Simulation summary

Ga₂Ca₃N₄ (1 0 1) (C2/c)
functional: band alignment in G0W0 (on r2SCAN's bands)
remark: about 1.2 eV less on a face of like energy
IP (G0W0): 4.12 eV
electron affinity from one-shot GW: 0.64 eV
OER overpotential χ(O₂) supplied by the G₀W₀ valence band edge at pH 7: -1.13 eV
limiting driving force for water splitting at pH 7 on the most stable surface (G0W0): -1.13 eV

germanium diselenide (1 1 0) (Fdd2)
functional: band alignment in G0W0 (on r2SCAN's bands)
IP (G0W0): 6.93 eV
electron affinity from one-shot GW: 4.01 eV
conduction-band margin for H₂ generation at pH 7 from one-shot GW: 0.02 eV
OER overpotential χ(O₂) supplied by the G₀W₀ valence band edge at pH 7: 1.67 eV
limiting driving force for water splitting at pH 7 on the most stable surface (G0W0): 0.02 eV